{"compound": "A15 V₃Ge", "system": "Re_{Ge} center, 1 out of 8", "method": "r2SCAN+SOC", "electronic DOS in a window of about ±0.4 eV centered on the Fermi energy [states/eV per atom]": 1.059}
{"compound": "monoclinic GeO2", "space_group": "P21/c", "system": "(001) surface, 9.6 Å film", "method": "hybrid DFT (HSE06)", "E_vac − E_CBM [eV]": 4.8}
{"compound": "Ti₂Pd₅(001)", "space_group": "C2/c, No. 15", "system": "t_film = 10.6 Å", "method": "hybrid DFT (HSE06)", "calculated E_gap [eV]": 0.0}
{"compound": "HfPtS3Se", "system": "sheet", "method": "DFT (PBEsol)", "remark": "doubtful", "E_vac − E_CBM [eV]": 5.2}
{"compound": "NiAl (nickel monoaluminide)", "space_group": "I4₁/amd, No. 141", "system": "Zn_{Al} center, 1 out of 18", "method": "r2SCAN+rVV10", "substitutional energy [eV]": 0.8}
{"compound": "RbGdTe₄(100)", "space_group": "P4/nbm, No. 125", "system": "t_film = 10.1 Å", "method": "HSEsol", "ionization energy [eV]": 5.0}
{"compound": "Ti₂CO(110)", "space_group": "I4₁/amd, No. 141", "system": "t_film = 6.0 Å", "method": "SCAN+rVV10", "calculated E_gap [eV]": 0.0}
{"compound": "Ta₂NbN₃", "space_group": "P6₃/mmc, No. 194", "system": "neutral V_{N} center (next to 3 Nb and 3 Ta), 48-atom supercell, referenced to the pure elements", "method": "DFT (r2SCAN)", "E_f [eV]": 3.5}
{"compound": "LaRh₂SbAs(100)", "space_group": "P4/nmm, No. 129", "system": "t_film = 6.6 Å", "method": "vdW-DF-C09", "electronic DOS in a window of about ±0.2 eV centered on the Fermi energy [states/eV per atom]": 0.812}
{"compound": "Ti3VO8", "space_group": "P2/m", "method": "LDA+U", "maximum atom-resolved spin moment [μ_B]": 1.006}
{"compound": "Ba₂AuSi(11-20)", "space_group": "R3m, No. 160", "system": "t_film = 8.9 Å", "method": "BEEF-vdW", "remark": "doubtful: it includes the strain energy of another functional's geometry", "E_surf [J/m^2]": 0.5}
{"compound": "V2MoRu", "space_group": "P4/mmm", "system": "neutral V-on-Ru antisite, 32-atom cell, from the pure elements", "method": "DFT (r2SCAN)", "E_f [eV]": 0.4}
{"compound": "Mn₅BeTe₆", "space_group": "Cm, No. 8", "method": "PBEsol+DMFT", "remark": "not the ground state", "largest long-lived d-shell local moment in the paramagnetic state [μ_B]": 4.834, "largest instantaneous d-shell moment m_inst [μ_B]": 4.851}
{"compound": "Mg₂Ta₂Ir₃", "space_group": "R-3m, No. 166", "system": "Ag_{Ir} center (11-fold site), 1 out of 12", "method": "hybrid DFT (HSE06)", "substitutional energy [eV]": 2.9}
{"compound": "HfTi₂N₂(100)", "space_group": "Immm, No. 71", "system": "t_film = 7.7 Å", "method": "DFT (r2SCAN)", "E_surf [J/m^2]": 3.0}
{"compound": "AsP", "system": "nanosheet", "method": "HISS", "E_vac − E_CBM [eV]": 3.8}
{"compound": "BaLa₃(110)", "space_group": "P4/mmm, No. 123", "system": "t_film = 10.5 Å", "method": "hybrid DFT (HSE06)", "calculated E_gap [eV]": 0.0}
{"compound": "Mg₂SnGeN₄", "space_group": "Pc, No. 7", "system": "Cu_{Mg} center (site 1 of 2), x_Cu = 12.5%", "method": "HSEsol", "remark": "doubtful", "calculated maximum bandgap in the neighbourhood of the Fermi energy [eV]": 1.858}
{"compound": "Ge₄SSe₂Te", "system": "Sb_{Se} center (site 1 of 2) in a sheet, 1 out of 8", "method": "WC", "remark": "doubtful", "work function φ [eV]": 4.3}
{"compound": "SrNiF₆(11-20)", "space_group": "R-3m, No. 166", "system": "t_film = 10.7 Å", "method": "DFT (r2SCAN)", "ionization energy [eV]": 9.3}
{"compound": "InGa₄AsSb₄(010)", "space_group": "Cm, No. 8", "system": "t_film = 8.6 Å", "method": "hybrid DFT (HSE06)", "ionization energy [eV]": 5.0}
{"compound": "HfZrTi₂Ni₄Si₄", "space_group": "Cm, No. 8", "method": "optPBE-vdW", "atomic volume [Å^3/atom]": 15}
{"compound": "Y₅PtAu₄", "space_group": "P4/mmm, No. 123", "method": "PET-OMat-S (machine-learned potential)", "formation enthalpy [eV per atom]": -0.9}
{"compound": "Li₂S (dilithium sulfide)", "space_group": "Pnma, No. 62", "system": "(010) slab, t_film = 9.4 Å", "method": "rVV10", "E_vac − E_CBM [eV]": 2.2}
{"compound": "Tl₂Se₅", "system": "(010) thin film, ~12 Å thick, outermost Se replaced by S", "method": "DFT (PBEsol)", "ionization energy [eV]": 4.9}
{"compound": "Sc₄GaAl₂N₇", "space_group": "Cm, No. 8", "system": "neutral V_{Sc} center (site 1 of 4), 28-atom supercell", "method": "r2SCAN+rVV10", "remark": "doubtful: the moment doesn't fit the electron count, so bands are partly filled on this k-mesh", "M_tot per cell [μ_B]": 2.38, "maximum atom-resolved spin moment [μ_B]": 0.390}
{"compound": "Sn₅Ge₉", "space_group": "Imm2, No. 44", "system": "In_{Sn} center (site 3 of 5), 1 out of 10", "method": "DFT (PBEsol)", "electronic DOS in a window of about ±0.4 eV centered on the Fermi energy [states/eV per atom]": 0.161}
{"compound": "Sb₄Te₃", "space_group": "R-3m, No. 166", "system": "Y_{Sb} center (6-fold site), 1 out of 16", "method": "DFT (r2SCAN)", "cell length a [angstrom]": 4.312, "c [angstrom]": 44.02, "doped-site bond distance d_avg, averaged over the 6 nearest neighbours [angstrom]": 3.085, "ΔV/V (per-atom volumes) [%]": 1.224}
{"compound": "scandium orthoaluminate perovskite", "method": "DD-PBE0", "calculated maximum bandgap in the neighbourhood of the Fermi energy [eV]": 7.318, "calculated gap between the highest occupied and lowest unoccupied levels [eV]": 7.318}
{"compound": "Heusler ZrCu₂In(110)", "system": "t_film = 9.0 Å", "method": "DFT (r2SCAN)", "calculated E_gap [eV]": 0.0}
{"compound": "6H-ZnS", "space_group": "P63mc", "system": "Ge substituting for S (site 1 of 3), 1 in 24", "method": "r2SCAN+D3(BJ)", "remark": "doubtful: the moment doesn't fit the electron count, so bands are partly filled on this k-mesh", "M_tot per cell [μ_B]": 0.875, "maximum atom-resolved spin moment [μ_B]": 0.217}
{"compound": "AuCu₂", "space_group": "I4/mmm, No. 139", "method": "MACE-MPA-0 (machine-learned potential)", "atomic volume [Å^3/atom]": 14}